Task: estimate the DFT (LDA) result for AuC<sub>2</sub>N<sub>3</sub> (Cmcm) (remark: doubtful: it relaxed to a cell whose proportions differ from the given one's by over 8%; without LO-TO splitting).
Answer: top zone-centre optical mode 2426 cm-1